Calculated properties

formula & space group & case & theory & result \\
\hline
ordered Ga$_{0.75}$Al$_{0.25}$As$_{0.25}$P$_{0.75}$ & Pmm2 & - & DFT (r2SCAN) & lowest zone-centre optic mode frequency (negative when imaginary) 95.56 1/cm; directionally averaged lattice thermal conductivity κ$_{L}$ at 300 K 44.76 W/m·K; directionally averaged lattice thermal conductivity at 300 K without isotope scattering 46.08 W/m·K \\
Ge$_{2}$LaMnPd & I$\bar{4}$m2 & (110) plane strained biaxially by +1% & r2SCAN+rVV10 & magnetic moment 0.83 Bohr magnetons per atom \\